DFT results

Crystal, Symmetry, Case, Method, Atomic volume [Å^3/atom]
TiIr7, #225, under biaxial strain of +2% in the (001) plane, optB88-vdW, 14.9
Ti4GaN2S, #187, -, DFT-PBEsol, 12.2
AlBiSbInO6, #146, at p = 2 GPa, PET-OMat-S (machine-learned potential), 13.0
Mo6PtCu, #200, -, PET-OMAD-S (machine-learned potential), 14.8